First-principles data

the reaction Al(C2H5)3Cl* → Al(C2H5)3* + Cl* on Al/Ni-terminated NiAl(110) by rev-vdW-DF2 (remark: this method puts whole depositions too far uphill) -> ΔE_rxn (species adsorbed separately) -0.17 eV
clean (0001) facet of Ru, reaction Ru(tmm)(CO)3 → Ru(tmm)(CO)2* + CO* (Ru(tmm)(CO)3 = tricarbonyl(trimethylenemethane)ruthenium) at a full inhibitor layer of pentanenitrile (bound by BuCN → C5H8N* + ½ H2; 2.5 per nm²), 1.57 nm² of surface per supercell by rev-vdW-DF2//r2SCAN+rVV10 (remark: not checked against measurements; the inhibitors move aside, over an unknown barrier) -> reaction energy from the separated reactants to the adsorbed products -0.48 eV
step H2O* + Cl* → HCl* + OH* on CoSi2(111) with Si termination by RPBE//rev-vdW-DF2 (remark: not checked against measurements) -> ΔE_rxn (species adsorbed separately) 0.18 eV
alpha-cristobalite SiO2(101) with 4.9 surface hydroxyls per nm² present as single silanols, reaction C3H9OSi* + H* → C3H10OSi at a full inhibitor layer of (dimethylamino)trimethylsilane (bound by SiMe3(NMe2) + H* → SiC3H9* + C2H7N; 2.5 per nm²), 1.63 nm² of surface per supercell by rev-vdW-DF2//r2SCAN+rVV10 (remark: r2SCAN+rVV10 missed its lab check on layers' densities and losses) -> ΔE_rxn (separated products) 4.84 eV
the reaction MoO2(CH3)Cl* + H* → MoO2Cl* + CH4* on Mo(321) by r2SCAN+rVV10//rev-vdW-DF2 (remark: this method puts whole depositions too far uphill) -> ΔE_rxn (species adsorbed separately) 0.43 eV
otherwise hydrogen-covered 4H-SiC(000-1), reaction NH2* → NH* + H* (decomposition of an adsorbed fragment; the group's H moves to a surface C atom that is two bonds from its site) at two neighbouring top atoms (C-NH2 and bare C), slab model with a 0.98 nm² lateral cell by HSE06-D3(BJ)//r2SCAN+rVV10 with a CCSD(T) cluster correction (remark: not checked against measurements) -> reaction energy ΔE -0.34 eV
reaction Al(CH3CH(CH2)CH3)2(CH3CH(CH3)O)* → Al(CH3CH(CH2)CH3)(CH3CH(CH3)O)* + CH3CH(CH2)CH3* on Al-terminated Al3Ti(110) by rev-vdW-DF2 (remark: this method puts whole depositions too far uphill) -> ΔE_rxn (species adsorbed separately) -0.24 eV
bare C54-TiSi2(001), reaction hexyne → C6H9* + H* (by C-H scission; hexyne = 3-hexyne), 1.57 nm² cell by RPBE//r2SCAN+rVV10 (remark: not checked against measurements; the slab has a lower form) -> reaction energy from the separated reactants to the adsorbed products -0.83 eV
fluorinated beta-Ga2O3(010), 11.6 F/nm², ligand transfer F* + SiCl4 → Cl* + SiFCl3, which hands Cl to a top Ga atom (originally bonded to 3 F and 2 O), periodic surface cell, 1.37 nm² in area by rev-vdW-DF2//r2SCAN+rVV10 (remark: not checked against measurements; the ligand ends on another atom; the surface is metastable, as it has a lower form) -> net reaction energy including product desorption, relative to the separated reactants -0.81 eV
bond cleavage in Ta(NH2)Br* yielding Ta(NH2)* + Br* on ε-TaN(10-11) terminated by N atoms by rev-vdW-DF2 (remark: this method puts whole depositions too far uphill) -> ΔE_rxn (species adsorbed separately) 0.14 eV
a-HfO2, reaction Hf-O + HBr → Hf-Br + H-O of one molecule with one Hf-O bond, one typical reaction site, bond length 2.12 Å, first shell of the attacked Hf: 6 O, of the leaving O: 4 Hf at 89°, 102° and 137° to the bond by r2SCAN on r2SCAN+rVV10 geometries (remark: the same calculation in r2SCAN+rVV10 missed its lab check on reaction energies; a learned potential made the glass; other bonds change too; the search is unsure in glasses with a metal; the molecule falls apart with no barrier) -> ΔE_rxn (vs. free molecule + empty glass, negative = favourable) 3.02 eV
dissociation of adsorbed CH3C(CH)N into adsorbed CH3CCH and N on the Co/Si-terminated CoSi(100) surface by rev-vdW-DF2 (remark: not checked against measurements) -> ΔE_rxn (species adsorbed separately) 0.76 eV
Si(110), with one F on each top Si atom, etch step (*Si)SiF3 → *SiF + SiF2(g) (SiF2 leaving; once the site has reacted with 2 F2), 1.25 nm² cell by HSE06-D3(BJ)//r2SCAN+rVV10 with a CCSD(T) cluster correction (remark: not checked against measurements; may include the relief of strain in an etched pit) -> reaction energy (to the adsorbed products, before desorption) 0.85 eV
amorphous Si3N4 film surface with NH2 and NH site densities of 4.3 and 4.3 nm⁻², respectively, reaction N-H* + Ru(C6H6)(chd) → N-Ru(chd)(C6H6·H)* (Ru(C6H6)(chd) = (benzene)(1,3-cyclohexadiene)ruthenium), 1.16 nm² of surface per supercell by r2SCAN+rVV10 (remark: not checked against measurements; its edge-sharing tetrahedra may be unusually reactive; one patch of a glass that a learned potential made; the slab has a lower form) -> E(adsorbed products) − E(separated reactants), with the surface annealed 0.60 eV
hydrogenated a-Si containing 10 atomic percent hydrogen (represented by H12Si108), reaction Si-Si + HF → Si-F + H-Si of one molecule with one Si-Si bond, for one 2.37 Å bond taken as typical, between an attacked Si with 4 Si nearest neighbours and a leaving Si with 4, at 90°, 96° and 116° to the bond by r2SCAN on r2SCAN+rVV10 geometries (remark: the same calculation in r2SCAN+rVV10 missed its lab check on reaction energies; a learned potential made the glass; some cells of the glass have a lower form) -> ΔE_rxn (vs. free molecule + empty glass, negative = favourable) -0.33 eV
CH2NC* → CH2* + CN* on the Ni/Si-terminated NiSi(010) surface (b < a < c) by optB88-vdW//rev-vdW-DF2 (remark: not checked against measurements) -> ΔE_rxn (species adsorbed separately) -0.50 eV
SiH2(ads) → SiH(ads) + H(ads) on tetragonal MoSi2(110) (Mo/Si termination) by RPBE//rev-vdW-DF2 (remark: not checked against measurements) -> ΔE_rxn (species adsorbed separately) 0.11 eV
reaction of Al(N(CH3)2)2* with RuF5* to form Al(N(CH3)2)2F* and RuF4* on Al-terminated RuAl(100) by optB88-vdW//rev-vdW-DF2 (remark: this method puts whole depositions too far uphill) -> ΔE_rxn (species adsorbed separately) -2.77 eV
H/Si(001)-(2×1), H-covered everywhere but the reaction site, reaction GaCl3(g) → GaCl2* + Cl* (dissociative adsorption) at the two atoms of one dimer (bare Ge and bare Ge), slab model with a 2.36 nm² lateral cell by RPBE//r2SCAN+rVV10 (remark: not checked against measurements) -> energy of reaction from isolated reactants to product, at the best site identified -1.29 eV
reaction Al(C2H5)2* + TaBr5* → Al(C2H5)2Br* + TaBr4* on the Al-terminated Al3Ta(110) surface by r2SCAN+rVV10//rev-vdW-DF2 (remark: this method puts whole depositions too far uphill) -> ΔE_rxn (species adsorbed separately) -1.52 eV
CHCHCHC* dissociation to CCHCHC* + H* at the (111) surface of iridium by RPBE//rev-vdW-DF2 (remark: not checked against measurements) -> ΔE_rxn (species adsorbed separately) -0.22 eV
CCHCHO* dissociation to CCHCO* + H* at the (111) surface of copper by r2SCAN+rVV10//rev-vdW-DF2 (remark: not checked against measurements) -> ΔE_rxn (species adsorbed separately) 0.83 eV
Ti(0001) with 3.4 Br/nm² on the terrace, etch step *TiBr + *Br → TiBr2(g) (the Ti is an adatom, and takes Br from the terrace), periodic surface cell, 1.19 nm² in area by rev-vdW-DF2//r2SCAN+rVV10 (remark: not checked against measurements; its electronic state is in doubt; r2SCAN+rVV10's magnetism here may be an artefact) -> energy of reaction to the adsorbed products, desorption energy not included 0.04 eV
SiF(CH3)3* dissociation to Si(CH3)3* + F* at the (110) surface of tungsten by RPBE//rev-vdW-DF2 (remark: not checked against measurements) -> ΔE_rxn (species adsorbed separately) 0.06 eV